DFT results

Compound & Case & Functional & Remark & Result \\
\hline
amorphous 2:1:1 indium-gallium-zinc oxide & Ga atom (with a share of the trapped electrons; neighbours O at 1.83, 1.87 and 1.89 Å; nearest metal In at 2.62 Å; 4.23 Å from the defect) at interstitial H (charge -1; as a hydroxyl; nearest metals In at 2.8 Å, In at 2.8 Å, In at 2.9 Å, In at 3.0 Å and In at 3.1 Å) & r2SCAN & a learned potential made the glass; it may ionize in a larger cell; metals trap two of the electrons, and in HSE06 such forms are almost never as stable as charge +1; includes a lasting rearrangement of the glass & change in s-orbital occupation in the atomic sphere relative to the same atom in the defect-free structure 0.08 \\
Cu2O(100) with 5.6 bridging OH per nm² (a model of copper's native oxide) & inhibitor layer of aniline (bound by aniline + OH* → C6H6N* + H2O), 1.43 nm² cell & HSE06-D3(BJ)//r2SCAN+rVV10 & r2SCAN+rVV10 missed its lab check on layers' densities and losses & full-layer coverage, until sites run out or further molecules gain over 0.5 eV less than the first 4.2 molecules per nm² \\